According to HSE03, Ti₃FeRh₂ intermetallic (P4/mmm) (remark: doubtful: the cells may be in different spin or electronic states, so their differences needn't come from the stated change) has an elastic modulus C11 of 369.1 GPa, an elastic modulus C12 of 91.74 GPa, an elastic modulus C13 of 140.9 GPa, an elastic modulus C33 of 321.7 GPa and an elastic modulus C44 of -61.67 GPa.